DFT results

We ran LDA on orthorhombic RuB2 (remark: doubtful: it includes the strain energy of another functional's geometry) and found that its E_f is -0.30 eV per atom. When HgPb3S3Se [#160] is calculated with PBEsol, the E_f is -0.42 eV per atom. When Bi2AsS2 [#12] is calculated with SevenNet-l3i5 (machine-learned potential), the E_f is -0.21 eV per atom. When MgGaAsO [Pca21] is calculated with LDA, the E_f is -1.42 eV per atom. We ran PET-OMat-S (machine-learned potential) on Ti2WNi [P4/mmm] and found that its E_f is -0.21 eV per atom. When ordered CdSe0.75Te0.25 [#8] is calculated with LDA (remark: doubtful: it includes the strain energy of another functional's geometry), the E_f is -0.47 eV per atom. When LaAgPt2Zn2 [Cccm] is calculated with PBEsol, the E_f is -0.61 eV per atom. When Li2PbGeTe2SSe [#8] is calculated with HSE06, the E_f is -0.70 eV per atom. We ran LAK on Rb2AgAuTe2 [P-6m2] and found that its E_f is -0.81 eV per atom. We ran PBEsol on BaGa2Sn3 [#191] and found that its E_f is -0.28 eV per atom. When Hf2VNbN4 [P3m1] is calculated with MACE-MPA-0 (machine-learned potential), the E_f is -1.38 eV per atom. We ran r²SCAN on Mg2Pb4TeSSe4 [#12] and found that its E_f is -0.84 eV per atom. When NbW2Pt3 [#123] is calculated with HSE06 (remark: doubtful: it includes the strain energy of another functional's geometry), the E_f is -0.37 eV per atom. We ran PET-OMAD-S (machine-learned potential) on Cu2HgSnSeSTe2 [#1] and found that its E_f is -0.19 eV per atom. When Fr2Mn2Br5Cl [#38] is calculated with PBEsol (remark: not the ground state), the E_f is -1.33 eV per atom. We ran PBEsol on MgZnGeSe4 [#82] and found that its E_f is -0.62 eV per atom. We ran SevenNet-0 (machine-learned potential) on InSiO3 [#162] and found that its E_f is -1.92 eV per atom. We ran MACE-MPA-0 (machine-learned potential) on Ba2SrSnO [#123] and found that its E_f is -1.47 eV per atom. We ran MACE-MPA-0 (machine-learned potential) on MoCu2 [#15] and found that its E_f is 0.29 eV per atom. We ran r2SCAN+rVV10 on Tl2PdHgCl6 [#12] (remark: doubtful: it includes the strain energy of another functional's geometry) and found that its E_f is -0.94 eV per atom. When WB4 [P63/mmc] is calculated with SCAN, the E_f is -0.18 eV per atom. When SrZn2GaSi [#107] is calculated with LAK (remark: doubtful: it includes the strain energy of another functional's geometry), the E_f is -0.35 eV per atom. When Sr2CuPbTe4 [#10] is calculated with optPBE-vdW, the E_f is -0.83 eV per atom. We ran LDA on SnMo4S3Se7 [#156] and found that its E_f is -0.46 eV per atom.